| crystal | symmetry | system | method | remark | result |
|---|---|---|---|---|---|
| ordered Hf0.5Zr0.5O2 | Pc, No. 7 | N at the O position, on the O site with 2 Hf + 1 Zr neighbours at a mean 2.11 Å, net spin 1 μB at charge +2 and 0 μB at charge +1, in a metastable form at charge +2 | HSE06 | such values missed their lab check | E(q = +2, Req of q = +1) − E(q = +2, Req of q = +2) 1.35 eV; Huang–Rhys S of the final charge state +2 after a vertical transition at the geometry of charge state +1 36; energy of the effective phonon mode at charge +2, 1D configuration coordinate for the +2/+1 transition 33 meV; E(q = +1, Req of q = +2) − E(q = +1, Req of q = +1) 1.40 eV; Huang–Rhys S of the final charge state +1 after a vertical transition at the geometry of charge state +2 35; energy of the effective phonon mode at charge +1, 1D configuration coordinate for the +2/+1 transition 35 meV |
| 2H-MoS2 | P63/mmc | Re on Mo's site, net spin 0 μB at charge +1 and 1 μB at charge 0 | r2SCAN | such values missed their lab check | E(q = +1, Req of q = 0) − E(q = +1, Req of q = +1) 0.20 eV; Huang–Rhys S of the final charge state +1 after a vertical transition at the geometry of charge state 0 10; energy of the effective phonon mode at charge +1, 1D configuration coordinate for the +1/0 transition 20 meV; energy of the effective phonon mode at charge 0, 1D configuration coordinate for the +1/0 transition 17 meV; full width at half maximum of the emission band at 0 K for hole capture at charge 0 0.16 eV |
| rhombohedral dibismuth triselenide | R-3m, No. 166 | interstitial Ni atom | HSE06 | a lower state may be missing; unreliable, as a larger cell changes the relaxation energy greatly; this method missed its lab check on levels | relaxation energy for hole capture in charge state +1 0.51 eV |
| zinc-blende GaAs | F-43m | O on As's site next to a vacancy of As, net spin 0 μB at charge 0 and 1 μB at charge -1 | HSE06 | one charge is never the lowest (negative U); the same atoms are lower as another defect; such values missed their lab check | E(q = 0, Req of q = -1) − E(q = 0, Req of q = 0) 0.37 eV; Huang–Rhys S of the final charge state 0 after a vertical transition at the geometry of charge state -1 29; energy of the effective phonon mode at charge 0, 1D configuration coordinate for the 0/-1 transition 12 meV; E(q = -1, Req of q = 0) − E(q = -1, Req of q = -1) 0.34 eV; Huang–Rhys S of the final charge state -1 after a vertical transition at the geometry of charge state 0 26; energy of the effective phonon mode at charge -1, 1D configuration coordinate for the 0/-1 transition 13 meV |
| monoclinic zirconium(IV) oxide | P21/c, No. 14 | C at the O position, on the O site with 3 Zr neighbours at a mean 2.09 Å, net spin 2 μB at charge +2 and 1 μB at charge +1, in a metastable form at charge +1 | r2SCAN | one charge is never the lowest (negative U); the spin is unsure; such values missed their lab check | E(q = +2, Req of q = +1) − E(q = +2, Req of q = +2) 0.98 eV; Huang–Rhys S of the final charge state +2 after a vertical transition at the geometry of charge state +1 22; energy of the effective phonon mode at charge +2, 1D configuration coordinate for the +2/+1 transition 38 meV; E(q = +1, Req of q = +2) − E(q = +1, Req of q = +1) 0.95 eV; Huang–Rhys S of the final charge state +1 after a vertical transition at the geometry of charge state +2 21; energy of the effective phonon mode at charge +1, 1D configuration coordinate for the +2/+1 transition 37 meV |
| A-type lanthanum sesquioxide | - | Ti at the La position, net spin 0 μB at charge +1 and 1 μB at charge 0 | HISS | such values missed their lab check | E(q = +1, Req of q = 0) − E(q = +1, Req of q = +1) 1.62 eV; Huang–Rhys S of the final charge state +1 after a vertical transition at the geometry of charge state 0 36; energy of the effective phonon mode at charge +1, 1D configuration coordinate for the +1/0 transition 42 meV; E(q = 0, Req of q = +1) − E(q = 0, Req of q = 0) 1.62 eV; Huang–Rhys S of the final charge state 0 after a vertical transition at the geometry of charge state +1 40; energy of the effective phonon mode at charge 0, 1D configuration coordinate for the +1/0 transition 37 meV |
| low quartz (silicon(IV) oxide) | - | pair made of S at the O position and Sn at the Si position, net spin 1 μB at charge +3 and 0 μB at charge +2, in a metastable form at charge +2 | HSE06 | it has rearranged away from the named sites; one charge is never the lowest (negative U); an unsure charge correction; such values missed their lab check | E(q = +3, Req of q = +2) − E(q = +3, Req of q = +3) 1.53 eV; Huang–Rhys S of the final charge state +3 after a vertical transition at the geometry of charge state +2 57; energy of the effective phonon mode at charge +3, 1D configuration coordinate for the +3/+2 transition 22 meV; E(q = +2, Req of q = +3) − E(q = +2, Req of q = +2) 1.49 eV; Huang–Rhys S of the final charge state +2 after a vertical transition at the geometry of charge state +3 57; energy of the effective phonon mode at charge +2, 1D configuration coordinate for the +3/+2 transition 21 meV |
| 4H-SiC | P63mc | S on C's site next to interstitial C, on the hexagonal site of C, net spin 0 μB at charge +2 and 1 μB at charge +1 | r2SCAN | it has rearranged away from the named sites; the pair isn't bound at some charges; such values missed their lab check | E(q = +2, Req of q = +1) − E(q = +2, Req of q = +2) 0.97 eV; Huang–Rhys S of the final charge state +2 after a vertical transition at the geometry of charge state +1 20; energy of the effective phonon mode at charge +2, 1D configuration coordinate for the +2/+1 transition 45 meV; E(q = +1, Req of q = +2) − E(q = +1, Req of q = +1) 0.48 eV; Huang–Rhys S of the final charge state +1 after a vertical transition at the geometry of charge state +2 7.9; energy of the effective phonon mode at charge +1, 1D configuration coordinate for the +2/+1 transition 55 meV |
| hexagonal boron nitride | - | antisite N on the B sublattice, net spin 0 μB at charge +2 and 1 μB at charge +1 | DD-r2SCAN | such values missed their lab check | E(q = +2, Req of q = +1) − E(q = +2, Req of q = +2) 0.51 eV; Huang–Rhys S of the final charge state +2 after a vertical transition at the geometry of charge state +1 3.9; energy of the effective phonon mode at charge +2, 1D configuration coordinate for the +2/+1 transition 117 meV; E(q = +1, Req of q = +2) − E(q = +1, Req of q = +1) 0.54 eV; Huang–Rhys S of the final charge state +1 after a vertical transition at the geometry of charge state +2 4.2; energy of the effective phonon mode at charge +1, 1D configuration coordinate for the +2/+1 transition 120 meV |
| zinc monoxide (ZnO) | - | pair made of Ag at the Zn position and a missing O atom, net spin 1 μB at charge 0 and 0 μB at charge -1 | DD-r2SCAN | one charge is never the lowest (negative U); such values missed their lab check | E(q = 0, Req of q = -1) − E(q = 0, Req of q = 0) 0.82 eV; Huang–Rhys S of the final charge state 0 after a vertical transition at the geometry of charge state -1 37; energy of the effective phonon mode at charge 0, 1D configuration coordinate for the 0/-1 transition 18 meV; E(q = -1, Req of q = 0) − E(q = -1, Req of q = -1) 0.88 eV; Huang–Rhys S of the final charge state -1 after a vertical transition at the geometry of charge state 0 33; energy of the effective phonon mode at charge -1, 1D configuration coordinate for the 0/-1 transition 23 meV |
| diamond (carbon) | - | pair made of substitutional O and a monovacancy, net spin 2 μB at charge 0 and 3 μB at charge -1 | r2SCAN | a lower electronic state was found; the spin is unsure; such values missed their lab check | E(q = 0, Req of q = -1) − E(q = 0, Req of q = 0) 0.41 eV; Huang–Rhys S of the final charge state 0 after a vertical transition at the geometry of charge state -1 5.4; energy of the effective phonon mode at charge 0, 1D configuration coordinate for the 0/-1 transition 76 meV; E(q = -1, Req of q = 0) − E(q = -1, Req of q = -1) 1.22 eV; Huang–Rhys S of the final charge state -1 after a vertical transition at the geometry of charge state 0 16; energy of the effective phonon mode at charge -1, 1D configuration coordinate for the 0/-1 transition 78 meV |
| cadmium(II) telluride (CdTe) | - | Os at the Cd position, net spin 1 μB at charge +1 and 2 μB at charge 0 | HISS | the spin is unsure; such values missed their lab check | E(q = +1, Req of q = 0) − E(q = +1, Req of q = +1) 0.29 eV; Huang–Rhys S of the final charge state +1 after a vertical transition at the geometry of charge state 0 31; energy of the effective phonon mode at charge +1, 1D configuration coordinate for the +1/0 transition 9 meV; E(q = 0, Req of q = +1) − E(q = 0, Req of q = 0) 0.29 eV; Huang–Rhys S of the final charge state 0 after a vertical transition at the geometry of charge state +1 31; energy of the effective phonon mode at charge 0, 1D configuration coordinate for the +1/0 transition 9 meV |
| monoclinic hafnium(IV) oxide | - | pair made of Si at the Hf position and an interstitial H atom, net spin 1 μB at charge 0 and 0 μB at charge -1 | HSE06 | one charge is never the lowest (negative U); such values missed their lab check | E(q = 0, Req of q = -1) − E(q = 0, Req of q = 0) 2.18 eV; E(q = -1, Req of q = 0) − E(q = -1, Req of q = -1) 2.72 eV |
| gallium(III) antimonide (GaSb) | - | missing Sb atom, net spin 1 μB at charge 0 and 0 μB at charge -1 | HSE06 | one charge is never the lowest (negative U); the same atoms are lower as another defect; from an extrapolated curve; such values missed their lab check | E(q = 0, Req of q = -1) − E(q = 0, Req of q = 0) 0.37 eV |
| gallium mononitride (GaN) | - | pair made of a missing Ga atom and an interstitial F atom, net spin 1 μB at charge -1 and 0 μB at charge -2 | r2SCAN | the spin is unsure; such values missed their lab check | E(q = -1, Req of q = -2) − E(q = -1, Req of q = -1) 0.35 eV; Huang–Rhys S of the final charge state -1 after a vertical transition at the geometry of charge state -2 8.9; energy of the effective phonon mode at charge -1, 1D configuration coordinate for the -1/-2 transition 27 meV; E(q = -2, Req of q = -1) − E(q = -2, Req of q = -2) 0.50 eV; Huang–Rhys S of the final charge state -2 after a vertical transition at the geometry of charge state -1 13; energy of the effective phonon mode at charge -2, 1D configuration coordinate for the -1/-2 transition 33 meV |
| beta-trisilicon tetranitride | P63/m, No. 176 | pair made of Al at the Si position and O at the N position, on the N site with 3 Si neighbours at a mean 1.73 Å, net spin 1 μB at charge -1 and 0 μB at charge -2 | r2SCAN | one charge is never the lowest (negative U); the pair isn't bound at some charges; such values missed their lab check | E(q = -1, Req of q = -2) − E(q = -1, Req of q = -1) 1.23 eV; Huang–Rhys S of the final charge state -1 after a vertical transition at the geometry of charge state -2 25; energy of the effective phonon mode at charge -1, 1D configuration coordinate for the -1/-2 transition 44 meV; E(q = -2, Req of q = -1) − E(q = -2, Req of q = -2) 1.28 eV; Huang–Rhys S of the final charge state -2 after a vertical transition at the geometry of charge state -1 25; energy of the effective phonon mode at charge -2, 1D configuration coordinate for the -1/-2 transition 47 meV |